crystal & symmetry & system & theory & remark & result \\
\hline
holmium boride (HoB$_{6}$) & Pm$\bar{3}$m & (111) slab, outermost layer 3 B, subsurface Ho & r2SCAN & - & surface energy 1.40 J/m² \\
Ge2 O7 S1 & Pmn2$_{1}$ & (010) slab, outermost layer O (out of 3 O), subsurface S, 2 O (out of 3 O) and O, from the bulk band edges & HSE06 & - & ionisation energy 10.47 eV \\
beta-Ca$_{3}$Al$_{2}$N$_{4}$ & - & (101) slab, outermost layer Al, subsurface N & r2SCAN & - & Δz of surface Al (positive away from the slab center) -0.43 Å \\
Ga1 Mg2 N4 Sb1 & Pmn2$_{1}$ & Mg$_\text{Ga}$, μ$_{i}$ fixed by the host's decomposition phases & r2SCAN with HSE06 band edges & further charges may be stable & defect formation energy at mid-gap 0.83 eV \\
ordered Hf$_{0.5}$Zr$_{0.5}$O$_{2}$ & Pc & (Sr$_\text{Hf}$–Y$_\text{Zr}$) defect complex, ordered arrangement of the alloy atoms & PBE0 & the host may rearrange around Sr_Hf–Y_Zr(+1); the host may rearrange around Sr_Hf–Y_Zr(0) & (+1/0) charge transition level above the VBM 1.05 eV \\
Ag1 Ge1 O5 Sb1 & C2/c & vanadium at the Sb position & DD-RSH-CAM & - & acceptor ionization energy (0/−1) 1.27 eV; (0/−1) charge transition level below the CBM 2.48 eV \\
GeSiSe3 & C2/m & interstitial H & HSE06 & - & (+1/−1) charge transition level above the VBM 0.94 eV; (+1/−1) charge transition level below the CBM 0.60 eV \\
chalcopyrite MgSiAs$_{2}$ & I$\bar{4}$2d & Vac$_\text{Si}$, in the growth limit that most favours this defect & r2SCAN with HSE06 band edges & further charges may be stable & defect formation energy at mid-gap 2.40 eV \\
breyite (CaSiO3) & P-1 & Ca vacancy, site 2i at 0.41 0.77 0.35 & r2SCAN with HSE06 band edges & - & emission bandwidth at 300 K for electron capture by a center of charge -1 0.82 eV \\
strontium scandium phosphide (Sr$_{3}$ScP$_{3}$) & P2$_{1}$/c & Sr$_\text{Sc}$ & HSE06 & - & (+3/−1) charge transition level above the VBM 0.65 eV; (+3/−1) charge transition level below the CBM 1.70 eV \\
wurtzite ZnO & P6$_{3}$mc & (In$_\text{Zn}$–In$_\text{Zn}$) defect complex & HSE06 & shallow levels aren't counted & energetically favoured charge state throughout the gap 2 e \\
tin iodide (SnI$_{2}$) & C2/m & (001) slab, outermost layer half a plane of Sn, subsurface I & r2SCAN+rVV10 & - & mean tensile surface stress (τ$_{11}$ + τ$_{22}$)/2 0.2 N/m \\
stannite Cu$_{2}$CdSiTe$_{4}$ & I$\bar{4}$2m & Vac$_\text{Te}$ & HSE06 & - & acceptor ionization energy (0/−1) 1.00 eV; (0/−1) charge transition level below the CBM 0.29 eV; (−1/−2) charge transition level above the VBM 1.07 eV; (−1/−2) charge transition level below the CBM 0.22 eV \\
Ge1 S1 Se1 & P2$_{1}$/c & N$_\text{S}$ & r2SCAN+rVV10 with HSE06 band edges & - & emission bandwidth at 300 K for electron capture by a center of charge 0 0.37 eV \\
CuAu-ordered Ga$_{0.5}$Al$_{0.5}$As & P$\bar{4}$m2 & As$_\text{i}$ & r2SCAN with HSE06 band edges & - & (+3/+1) charge transition level above the VBM 0.09 eV; (+3/+1) charge transition level below the CBM 1.75 eV; acceptor ionization energy (0/−1) 0.83 eV; (0/−1) charge transition level below the CBM 1.01 eV \\
strontium aluminum ruthenium oxide (Sr$_{4}$AlRuO$_{8}$) & Cmmm & (010) slab, outermost layer 2 O, subsurface 2 Sr & r2SCAN & - & surface energy 0.73 J/m² \\